Compound, Case, Theory, Remark, Zr effective coordination number, Maximum displacement of zirconium atoms from their ideal sites [Å], Average W–ligand bond length [Å], Shortest W–ligand distance [Å], W effective coordination number, Maximum displacement of tungsten atoms from their ideal sites [Å]
8-formula-unit perovskite SrZrO₃ cell containing 1 Mg and 1 W in place of Zr atoms, "lowest arrangement found, stress-free, space group P-1", r²SCAN+rVV10, not checked against measurements, 6, 0.00, 1.927, 1.890, 6, 0.00